crystal & symmetry & method & formation energy [eV/atom] \\
\hline
Ca$_{2}$LiSbO & P4/mmm, no. 123 & DFT-PBEsol & -1.77 \\